Computed values

Crystal; Symmetry; Functional; Remark; Formation energy [eV per atom]
SnCdCu2Se3Te; Amm2; r2SCAN meta-GGA; -; -0.39
Sn3Sb2Se6; P-31m; DFT (PBEsol); -; -0.30
SnRe3S4Te4; R3m; DFT (PBEsol); -; -0.34
Sn3HgTeSe3; Amm2; MS-PBEl; doubtful: it includes the strain energy of another functional's geometry; -0.25
ordered HgSe0.125Te0.875; Fmm2; vdW-DF2; doubtful: it includes the strain energy of another functional's geometry; 0.11
Ni3CuRh6Ru6; Fmm2; DFT-LDA; doubtful: it includes the strain energy of another functional's geometry; 0.10
La2Pt5Si2; P4/mmm; PET-OMat-S (machine-learned potential); -; -1.03
ordered Lu4FeIn0.5Ga2.5; I4/mmm; DFT (PBEsol); -; -0.42
In8RhU2; P4/mmm; TM; "not the ground state; doubtful: it includes the strain energy of another functional's geometry"; -0.21
AlSBr; P21/m; RPA@r2SCAN; -; -1.43
AlGaFe; P42/mmc; r2SCAN meta-GGA; not the ground state; -0.17
TlPtPdZr; F-43m; RPA@r2SCAN; -; -0.62
CrMoSi3C5; R3m; SCAN+rVV10; doubtful: it includes the strain energy of another functional's geometry; 0.11
C16H48Ge4Tl2P2; P-1; BLYP+D3(BJ); doubtful: it includes the strain energy of another functional's geometry; -0.11
Al2FeSn4O; P-3m1; r2SCAN meta-GGA; -; 0.12
AgRbSiBr6; P312; DFT (PBEsol); -; -0.93
NiV; P4/nmm; HSE06 hybrid DFT; doubtful: it includes the strain energy of another functional's geometry; -0.13
NaBaVF6; P312; r2SCAN meta-GGA; -; -3.56
WMn4; I4/m; DFT (PBEsol); -; 0.12
Mg2Sn2PbTe5; I4mm; r2SCAN meta-GGA; -; -0.56
Ge2Sn2STe3; P4/mmm; SCAN; doubtful: it includes the strain energy of another functional's geometry; -0.10
Ga2CoTi; Cmcm; PET-OMat-S (machine-learned potential); -; -0.38
Cd4Ni2Pt; R-3m; SevenNet-l3i5 (machine-learned potential); -; 0.09
ordered BaGa0.5Al0.5; R3m; PET-OMat-S (machine-learned potential); -; -0.29